Simulation summary

* bare W(110) slab, reaction Si(OH)(OtBu)3 → Si(OH)(OtBu)2* + OtBu* (Si(OH)(OtBu)3 = tris(tert-butoxy)(hydroxy)silane) at a full inhibitor layer of butanethiol (bound by BuSH → C4H9S* + ½ H2; 6.1 per nm²), in-plane cell area 1.48 nm², pressure of the gas 10 Pa: transition-state theory on r2SCAN+rVV10 (remark: not checked against measurements; a surface atom is drawn up, over an unknown barrier; from a constrained structure, not a true saddle; with estimated vibrations) log10 A (s⁻¹), reaction from the adsorbed state, 250 °C 11.5, log10 of the surface reaction rate constant relative to the adsorbed state, k in s⁻¹, T = 250 °C -114.8
* bare Ru(0001) slab, reaction Ru(tmm)(CO)3 → Ru(tmm)(CO)3* (between the inhibitors; Ru(tmm)(CO)3 = tricarbonyl(trimethylenemethane)ruthenium) at a full inhibitor layer of (tert-butyl)(dimethylamino)dimethylsilane (bound by SiMe2(tBu)(NMe2) → SiC8H20N* + ½ H2; 1.9 per nm²), in-plane cell area 1.57 nm², pressure of the gas 10 Pa: transition-state theory on r2SCAN+rVV10 (remark: not checked against measurements; from a constrained structure, not a true saddle; the inhibitors move aside, over an unknown barrier; the top may be a constrained point on the way into the layer; with estimated vibrations) log10 A (s⁻¹), reaction from the adsorbed state, 250 °C 12.1, log10 of the surface reaction rate constant relative to the adsorbed state, k in s⁻¹, T = 250 °C -2.1
* clean TiN(100), reaction [C6H6N]* + GaMe3 → Me* + [C6H6N]GaMe2 (GaMe3 = trimethylgallium) at a full inhibitor layer of aniline (bound by aniline → C6H6N* + ½ H2; 4.5 per nm²), in-plane cell area 1.78 nm², pressure of the gas 10 Pa: transition-state theory on r2SCAN+rVV10 (remark: not checked against measurements; a higher saddle may lie on the way; from a constrained structure, not a true saddle; with estimated vibrations) log10 A (s⁻¹), reaction from the adsorbed state, 250 °C 10.0, log10 of the surface reaction rate constant relative to the adsorbed state, k in s⁻¹, T = 250 °C -12.5
* disordered RuO₂ on Ru(0001) with an OH density of 3.8 nm⁻² (ruthenium native-oxide model), reaction O-H* + HfCp(OMe)3 → O-Hf(OMe)3* + CpH (HfCp(OMe)3 = (cyclopentadienyl)trimethoxohafnium), in-plane cell area 1.57 nm², pressure of the gas 10 Pa: transition-state theory on r2SCAN+rVV10 (remark: this method missed its lab check on sticking probabilities; includes a change of the surface's moments; includes a rearrangement of the surface; one patch of a glass that a learned potential made; with estimated vibrations) log10 A (s⁻¹), reaction from the adsorbed state, 250 °C 12.5, log10 of the surface reaction rate constant relative to the adsorbed state, k in s⁻¹, T = 250 °C -1.6
* OH-terminated amorphous HfO₂ (6.7 OH nm⁻²), reaction O-H* + Hf(NMe2)4 → O-Hf(NMe2)3* + HNMe2 (Hf(NMe2)4 = tetrakis(dimethylamido)hafnium) at a full inhibitor layer of (3-aminopropyl)triethoxysilane (bound by APTES + H* → SiC7H18NO2* + C2H6O; 1.7 per nm²), in-plane cell area 1.19 nm², pressure of the gas 10 Pa: transition-state theory on r2SCAN+rVV10 (remark: not checked against measurements; from a constrained structure, not a true saddle; one patch of a glass that a learned potential made; the true top may be higher; with estimated vibrations) log10 A (s⁻¹), reaction from the adsorbed state, 250 °C 9.9, log10 of the surface reaction rate constant relative to the adsorbed state, k in s⁻¹, T = 250 °C -5.2
* hydroxylated ZrO₂(1̄11) in the monoclinic phase, with 4.5 bridging OH/nm², reaction MoO2(acac)2 → MoO2(acac)* + acac* (MoO2(acac)2 = bis(acetylacetonato)dioxomolybdenum), in-plane cell area 1.33 nm², pressure of the gas 10 Pa: transition-state theory on r2SCAN+rVV10 (remark: this method missed its lab check on sticking probabilities; a lower path may exist; includes a rearrangement of the surface; the saddle may be that of another motion; with estimated vibrations) log10 A (s⁻¹), reaction from the adsorbed state, 250 °C 14.4, log10 of the surface reaction rate constant relative to the adsorbed state, k in s⁻¹, T = 250 °C 4.5
* OH-terminated amorphous Al₂O₃ (7.2 OH nm⁻²), reaction SiMe2(NMe2)2 → SiMe2(NMe2)* + NMe2* (with one of the surface's OH pulled off it and onto the Si in the product's settled form, so that the unit has no bond to the surface; SiMe2(NMe2)2 = bis(dimethylamino)dimethylsilane), in-plane cell area 1.11 nm², pressure of the gas 10 Pa: transition-state theory on r2SCAN+rVV10 (remark: this method missed its lab check on sticking probabilities; one patch of a glass that a learned potential made; other bonds change too; the saddle covers only part of the step; the slab has a lower form; with estimated vibrations) log10 A (s⁻¹), reaction from the adsorbed state, 250 °C 11.7, log10 of the surface reaction rate constant relative to the adsorbed state, k in s⁻¹, T = 250 °C -4.0
* bare Cu(110) slab, reaction Hf(NMe2)4 → Hf(NMe2)3* + NMe2* (Hf(NMe2)4 = tetrakis(dimethylamido)hafnium) at a full inhibitor layer of aniline (bound by aniline → C6H6N* + ½ H2; 3.7 per nm²), less one molecule per cell,, in-plane cell area 1.08 nm², pressure of the gas 10 Pa: transition-state theory on r2SCAN+rVV10 (remark: not checked against measurements; with estimated vibrations) log10 A (s⁻¹), reaction from the adsorbed state, 250 °C 13.1, log10 of the surface reaction rate constant relative to the adsorbed state, k in s⁻¹, T = 250 °C 2.7
* Si(100)-(2×1):H with one H per dimer atom, reaction Si-H* + Hf(MeCp)2Me(OMe) → Si-OMe* + HfH(MeCp)2Me (Hf(MeCp)2Me(OMe) = methoxo(methyl)bis(methylcyclopentadienyl)hafnium), in-plane cell area 1.18 nm², pressure of the gas 10 Pa: transition-state theory on r2SCAN+rVV10 (remark: this method missed its lab check on sticking probabilities; a higher saddle may lie on the way; an unconfirmed saddle; from a constrained structure, not a true saddle) log10 A (s⁻¹), reaction from the adsorbed state, 250 °C 11.3, log10 of the surface reaction rate constant relative to the adsorbed state, k in s⁻¹, T = 250 °C -3.4
* bare Mo(110), reaction Si(OH)(OtBu)3 → Si(OH)(OtBu)2* + OtBu* (Si(OH)(OtBu)3 = tris(tert-butoxy)(hydroxy)silane) at a full inhibitor layer of butanethiol (bound by BuSH → C4H9S* + ½ H2; 5.9 per nm²), less one molecule per cell,, 1.54 nm² cell, gas at 10 Pa: transition-state theory on r2SCAN+rVV10 (remark: not checked against measurements; a structure isn't fully relaxed; a surface atom is drawn up, over an unknown barrier; from a constrained structure, not a true saddle; the inhibitors move aside, over an unknown barrier; with estimated vibrations) log10 A (s⁻¹), reaction from the adsorbed state, 250 °C 11.8, log10 of the surface reaction rate constant relative to the adsorbed state, k in s⁻¹, T = 250 °C -71.8
* bare c-TaN(100) (distorted), reaction [C2H5O]* + HfCl4 → Cl* + [C2H5O]HfCl3 at a full inhibitor layer of ethanol (bound by EtOH → C2H5O* + ½ H2; 7.8 per nm²), in-plane cell area 1.54 nm², pressure of the gas 10 Pa: transition-state theory on r2SCAN+rVV10 (remark: not checked against measurements; a structure isn't fully relaxed; from a constrained structure, not a true saddle; its electronic state is in doubt; the ideal slab's distortion is peculiar to this cell; with estimated vibrations) log10 A (s⁻¹), reaction from the adsorbed state, 250 °C 11.6, log10 of the surface reaction rate constant relative to the adsorbed state, k in s⁻¹, T = 250 °C -34.2
* amorphous SiO₂ bearing 4.1 fluorine atoms per square nanometer, reaction F* + Hf(MeCp)2Me(OMe) → Me* + Hf(MeCp)2F(OMe) (Hf(MeCp)2Me(OMe) = methoxo(methyl)bis(methylcyclopentadienyl)hafnium), in-plane cell area 1.45 nm², pressure of the gas 10 Pa: transition-state theory on r2SCAN+rVV10 (remark: this method missed its lab check on sticking probabilities; a lower path may exist; one patch of a glass that a learned potential made; the adsorbed molecule has a nearly broken bond; the slab has a lower form; with estimated vibrations) log10 A (s⁻¹), reaction from the adsorbed state, 250 °C 13.1, log10 of the surface reaction rate constant relative to the adsorbed state, k in s⁻¹, T = 250 °C 0.6
* amorphous WO3 with 4.1 OH per nm² (a model of tungsten's native oxide), reaction MoCl5 → MoCl4* + Cl* at a full inhibitor layer of ethanol (bound by EtOH + OH* → C2H5O* + H2O; 3.4 per nm²), less one molecule per cell,, 1.46 nm² cell, gas at 10 Pa: transition-state theory on r2SCAN+rVV10 (remark: not checked against measurements; a lower path may exist; one patch of a glass that a learned potential made; the top may be a constrained point on the way into the layer; with estimated vibrations) log10 A (s⁻¹), reaction from the adsorbed state, 400 °C 12.8, log10 of the surface reaction rate constant relative to the adsorbed state, k in s⁻¹, T = 400 °C 9.7
* bare Co(0001), reaction Hf(NMe2)4 → C8H23HfN4* + H* (by C-H scission; Hf(NMe2)4 = tetrakis(dimethylamido)hafnium) at a full inhibitor layer of butylphosphonic acid (bound by BuPO3H2 → PC4H10O3* + ½ H2; 5.4 per nm²), less one molecule per cell,, 1.47 nm² cell, gas at 10 Pa: transition-state theory on r2SCAN+rVV10 (remark: not checked against measurements; from a constrained structure, not a true saddle; with estimated vibrations) log10 A (s⁻¹), reaction from the adsorbed state, 250 °C 9.9, log10 of the surface reaction rate constant relative to the adsorbed state, k in s⁻¹, T = 250 °C -27.9
* wz-CoO(0001) with 5.7 bridging OH nm⁻², as a model of the native oxide on cobalt, reaction MoCl5 → MoCl4* + Cl* at a full inhibitor layer of butylphosphonic acid (bound by BuPO3H2 → PC4H10O3* + H*; 2.8 per nm²), in-plane cell area 1.40 nm², pressure of the gas 10 Pa: transition-state theory on r2SCAN+rVV10 (remark: not checked against measurements; from a constrained structure, not a true saddle; with estimated vibrations) log10 A (s⁻¹), reaction from the adsorbed state, 400 °C 13.0, log10 of the surface reaction rate constant relative to the adsorbed state, k in s⁻¹, T = 400 °C 4.3